Simulation summary

| crystal | space group | method | formation energy [eV/atom] |
|---|---|---|---|
| Ag6Si | P4/mmm | PET-OMat-S (machine-learned potential) | 0.09 |